{"formula": "B3N2P", "sg": "Imm2", "case": "+3.6% biaxial strain in the (100) plane", "xc": "r²SCAN", "energy difference ΔE with respect to the unstrained lattice [meV/atom]": 42.80, "average in-plane stress (σ_xx + σ_yy)/2 (tensile > 0) [GPa]": 23.44}
{"formula": "NaGaAs", "sg": "C2/m", "case": "-3% (001) biaxial strain", "xc": "WC", "energy difference ΔE with respect to the unstrained lattice [meV/atom]": 9.958, "average in-plane stress (σ_xx + σ_yy)/2 (tensile > 0) [GPa]": -2.375}
{"formula": "YLu2F3Br6", "sg": "C2/m", "case": "-0.5% uniaxial strain along [001]", "xc": "rVV10", "energy difference ΔE with respect to the unstrained lattice [meV/atom]": 0.077, "σ_uniaxial (tensile > 0) [GPa]": -0.178}
{"formula": "ordered InAs₀.₇₅Sb₀.₂₅", "sg": "R3m", "case": "-1% (0001) biaxial strain", "xc": "PET-OMAD-S (machine-learned potential)", "energy difference ΔE with respect to the unstrained lattice [meV/atom]": 1.883, "average in-plane stress (σ_xx + σ_yy)/2 (tensile > 0) [GPa]": -1.018}